Computed values

| Formula | System | Method | Quadrupole coupling eQVzz/h of ⁶⁹Ga [MHz] | Net spin on the atom (in its Voronoi cell) [electrons] |
|---|---|---|---|---|
| GaN | (In_Ga–Mn_Ga) defect complex, charge -1, spin 5/2, about Cs symmetry, nucleus: Ga with 4 N at 1.89 to 1.96 Å, 3.24 Å from the atom with the most spin, mean of 2 alike | r²SCAN on HSE06 geometries | -13.0 | 0.011 |